Computed values

r²SCAN gives an H atom (neighbours Ga at 1.55 Å (which has 3 O); nearest O at 2.67 and 2.73 Å) at an O vacancy holding two H (charge 0; as two H on metals; the missing O was bonded to 1 Ga and 3 Zn; nearest metals Zn at 2.0 Å, Zn at 2.1 Å, Ga at 2.6 Å, Zn at 2.8 Å and Zn at 3.3 Å) in amorphous 1:3:6 indium-gallium-zinc oxide (remark: such values missed their lab check, which had only other elements; a learned potential made the glass) a C_Q (e²qQ/h) of ²H of 0.075 MHz and an asymmetry parameter η of the electric field gradient tensor of 0.02.